Simulation summary

When CsRbTlBi in Imm2 is calculated with r²SCAN+rVV10, the E_f is -0.41 eV/atom.
We ran r²SCAN+rVV10 on C16H16CdO10S in C2 and found that its E_f is -0.50 eV/atom.